Calculated properties

Task: estimate the HSE06 on r2SCAN+rVV10 geometries result for layered hexagonal ZnO doped with 8.33 cat% Mg, held flat (cell and ions relaxed to zero stress, single Zn$_{44}$Mg$_{4}$O$_{48}$ SQS cell) (remark: not checked against measurements).
Answer: energy relative to the wurtzite phase 116.0 meV per formula unit

Q: What does LDA give for rock salt GaN with compensating vacancies on 2.08% of the cation sites and compensating vacancies on 2.08% of the N sites (no applied stress or strain, modeled with a Ga$_{47}$N$_{47}$ cell) (remark: the same calculation in r2SCAN+rVV10 missed its lab check)?
A: The energy relative to the wurtzite phase is 764.7 meV per formula unit.

Task: estimate the r2SCAN+rVV10 result for rocksalt-structured ZnO with substitutional Mg at a cation fraction of 50% (cell and ions relaxed to zero stress, single Zn$_{24}$Mg$_{24}$O$_{48}$ SQS cell) (remark: this method missed its lab check).
Answer: energy relative to the wurtzite phase -54.2 meV per formula unit

Q: What does HSE06 on r2SCAN+rVV10 geometries give for zinc blende ZnO with Cd on 50% of the cation sites (stress-free, one quasi-random Zn24Cd24O48 cell) (remark: not checked against measurements)?
A: The energy relative to the wurtzite phase is 22.1 meV per formula unit.

Q: What does LDA give for layered hexagonal GaN doped with 4.17 cat% Sb, held flat (cell and ions relaxed to zero stress, single Ga$_{46}$Sb$_{2}$N$_{48}$ SQS cell) (remark: not checked against measurements)?
A: The energy relative to the wurtzite phase is 482.6 meV per formula unit.

Q: What does LDA give for rock salt Zn0.67Mg0.33O with Be on 8.33% of the cation sites (stress-free, one quasi-random Zn28Mg16Be4O48 cell) (remark: the same calculation in r2SCAN+rVV10 missed its lab check)?
A: The energy relative to the wurtzite phase is 103.8 meV per formula unit.

Q: What does r2SCAN give for Hf-doped rocksalt GaN with Hf on 18.8% of cation sites and charge-compensating cation vacancies on 6.25% (cell and ions relaxed to zero stress, single Ga$_{36}$Hf$_{9}$N$_{48}$ SQS cell) (remark: the same calculation in r2SCAN+rVV10 missed its lab check)?
A: The energy relative to the wurtzite phase is 469.3 meV per formula unit.

Task: estimate the PBEsol result for layered hexagonal (held flat) GaN with As on 8.33% of the anion sites (no applied stress or strain, modeled with a Ga$_{48}$N$_{44}$As$_{4}$ cell) (remark: not checked against measurements).
Answer: energy relative to the wurtzite phase 508.1 meV per formula unit

Task: estimate the HSE06 on r2SCAN+rVV10 geometries result for zinc blende GaN co-doped with 8.33% Sr and 8.33% Zr on the cation sites (cell and ions relaxed to zero stress, single Ga$_{40}$Sr$_{4}$Zr$_{4}$N$_{48}$ SQS cell) (remark: not checked against measurements).
Answer: energy relative to the wurtzite phase 34.6 meV per formula unit

Task: estimate the r2SCAN result for (Zn, Zr) co-doped layered hexagonal GaN with 8.33% Zn and 8.33% Zr on the cation sites, layers held flat (cell and ions relaxed to zero stress, single Ga$_{40}$Zn$_{4}$Zr$_{4}$N$_{48}$ SQS cell) (remark: not checked against measurements).
Answer: energy relative to the wurtzite phase 367.7 meV per formula unit

Q: What does LDA give for rock-salt GaN co-doped with 8.33 at.% Mg and 8.33 at.% Zr (cation basis) (cell and ions relaxed to zero stress, single Ga$_{40}$Mg$_{4}$Zr$_{4}$N$_{48}$ SQS cell) (remark: the same calculation in r2SCAN+rVV10 missed its lab check)?
A: The energy relative to the wurtzite phase is 601.2 meV per formula unit.

Q: What does r2SCAN+rVV10 give for the zinc-blende phase of GaN in which magnesium substitution for 12.5% of the cations is compensated by vacancies on 4.17% of the nitrogen sublattice (cell and ions relaxed to zero stress, single Ga$_{42}$Mg$_{6}$N$_{46}$ SQS cell) (remark: not checked against measurements)?
A: The energy relative to the wurtzite phase is 29.3 meV per formula unit.

Q: What does r2SCAN+rVV10 give for layered hexagonal GaN (layers constrained to be planar) co-doped with 2.08% Zn on the cation sublattice and 2.08% O on the anion sublattice (cell and ions relaxed to zero stress, single Ga$_{47}$ZnN$_{47}$O SQS cell) (remark: not checked against measurements)?
A: The energy relative to the wurtzite phase is 476.6 meV per formula unit.

Task: estimate the r2SCAN result for rocksalt-structured ZnO with substitutional Be at a cation fraction of 16.7% (cell and ions relaxed to zero stress, single Zn$_{40}$Be$_{8}$O$_{48}$ SQS cell) (remark: the same calculation in r2SCAN+rVV10 missed its lab check).
Answer: energy relative to the wurtzite phase 295.4 meV per formula unit

Q: What does r2SCAN+rVV10 give for rocksalt-structured Al$_{0.75}$Sc$_{0.25}$N with substitutional Ga at a cation fraction of 25% (cell and ions relaxed to zero stress, single Al$_{24}$Sc$_{12}$Ga$_{12}$N$_{48}$ SQS cell) (remark: this method missed its lab check)?
A: The energy relative to the wurtzite phase is 280.0 meV per formula unit.

Task: estimate the PBEsol result for ZnO in the layered hexagonal phase, with the layers constrained to be flat (at its own relaxed lattice constants) (remark: not checked against measurements).
Answer: energy relative to the wurtzite phase 121.7 meV per formula unit

Task: estimate the HSE06 on r2SCAN+rVV10 geometries result for layered hexagonal Al$_{0.67}$Sc$_{0.33}$N doped with 4.17 cat% In, held flat (cell and ions relaxed to zero stress, single Al$_{30}$Sc$_{16}$In$_{2}$N$_{48}$ SQS cell) (remark: not checked against measurements).
Answer: energy relative to the wurtzite phase 89.9 meV per formula unit

Q: What does r2SCAN give for zinc blende ZnO with Ca on 25% of the cation sites (stress-free, one quasi-random Zn36Ca12O48 cell) (remark: not checked against measurements)?
A: The energy relative to the wurtzite phase is 46.9 meV per formula unit.

Q: What does r2SCAN+rVV10 give for sphalerite-type AlN with Sc occupying 8.33% of the cation sublattice (cell and ions relaxed to zero stress, single Al$_{44}$Sc$_{4}$N$_{48}$ SQS cell) (remark: not checked against measurements)?
A: The energy relative to the wurtzite phase is 60.4 meV per formula unit.

Q: What does LDA give for sphalerite-type GaN with Nd occupying 4.17% of the cation sublattice (cell and ions relaxed to zero stress, single Ga$_{46}$Nd$_{2}$N$_{48}$ SQS cell) (remark: not checked against measurements)?
A: The energy relative to the wurtzite phase is 16.7 meV per formula unit.

Task: estimate the LDA result for (Be, O)-codoped rock-salt AlN with 4.17% of the cations replaced by Be and 4.17% of the anions by O (cell and ions relaxed to zero stress, single Al$_{46}$Be$_{2}$N$_{46}$O$_{2}$ SQS cell) (remark: the same calculation in r2SCAN+rVV10 missed its lab check).
Answer: energy relative to the wurtzite phase 203.1 meV per formula unit

Q: What does r2SCAN give for layered hexagonal ZnO doped with 33.3 cat% Ca, held flat (cell and ions relaxed to zero stress, single Zn$_{32}$Ca$_{16}$O$_{48}$ SQS cell) (remark: not checked against measurements)?
A: The energy relative to the wurtzite phase is 60.2 meV per formula unit.

Q: What does HSE06 on r2SCAN+rVV10 geometries give for layered hexagonal ZnO, held flat, with In substituted on 4.17% of cation sites and 2.08% of cation sites left vacant for charge compensation (cell and ions relaxed to zero stress, single Zn$_{45}$In$_{2}$O$_{48}$ SQS cell) (remark: not checked against measurements)?
A: The energy relative to the wurtzite phase is 104.3 meV per formula unit.

Q: What does r2SCAN give for rock salt ZnO with uncompensated vacancies on 6.25% of the O sites (stress-free, Zn48O45 cell) (remark: the same calculation in r2SCAN+rVV10 missed its lab check; an electronic state is unsure)?
A: The energy relative to the wurtzite phase is 238.4 meV per formula unit.

Task: estimate the HSE06 on r2SCAN+rVV10 geometries result for the zinc-blende phase of Al$_{0.75}$Sc$_{0.25}$N in which zinc substitution for 12.5% of the cations is compensated by vacancies on 4.17% of the nitrogen sublattice (cell and ions relaxed to zero stress, single Al$_{30}$Sc$_{12}$Zn$_{6}$N$_{46}$ SQS cell) (remark: not checked against measurements).
Answer: energy relative to the wurtzite phase 77.4 meV per formula unit

Task: estimate the PBEsol result for rocksalt-structured Al$_{0.67}$Sc$_{0.33}$N with substitutional Gd at a cation fraction of 12.5% (cell and ions relaxed to zero stress, single Al$_{26}$Sc$_{16}$Gd$_{6}$N$_{48}$ SQS cell) (remark: the same calculation in r2SCAN+rVV10 missed its lab check).
Answer: energy relative to the wurtzite phase 98.2 meV per formula unit

Task: estimate the HSE06 on r2SCAN+rVV10 geometries result for layered hexagonal (held flat) GaN with Yb on 25% of the cation sites (stress-free, one quasi-random Ga36Yb12N48 cell) (remark: not checked against measurements).
Answer: energy relative to the wurtzite phase 307.7 meV per formula unit

Task: estimate the PBEsol result for the zinc-blende phase of Al$_{0.67}$Sc$_{0.33}$N in which magnesium substitution for 6.25% of the cations is compensated by vacancies on 2.08% of the nitrogen sublattice (cell and ions relaxed to zero stress, single Al$_{29}$Sc$_{16}$Mg$_{3}$N$_{47}$ SQS cell) (remark: not checked against measurements).
Answer: energy relative to the wurtzite phase 126.8 meV per formula unit

Q: What does PBEsol give for sphalerite-type Ga$_{0.75}$Sc$_{0.25}$N with Y occupying 12.5% of the cation sublattice (cell and ions relaxed to zero stress, single Ga$_{30}$Sc$_{12}$Y$_{6}$N$_{48}$ SQS cell) (remark: not checked against measurements)?
A: The energy relative to the wurtzite phase is 70.8 meV per formula unit.

Q: What does r2SCAN+rVV10 give for layered hexagonal (held flat) AlN with compensating vacancies on 2.08% of the cation sites and compensating vacancies on 2.08% of the N sites (stress-free, Al47N47 cell) (remark: not checked against measurements)?
A: The energy relative to the wurtzite phase is 164.8 meV per formula unit.

Task: estimate the LDA result for layered hexagonal (held flat) AlN with Yb on 33.3% of the cation sites (stress-free, one quasi-random Al32Yb16N48 cell) (remark: not checked against measurements).
Answer: energy relative to the wurtzite phase 140.2 meV per formula unit

Task: estimate the r2SCAN+rVV10 result for rock salt GaN with Sc on 29.2% of the cation sites (stress-free, one quasi-random Ga34Sc14N48 cell) (remark: this method missed its lab check).
Answer: energy relative to the wurtzite phase 409.9 meV per formula unit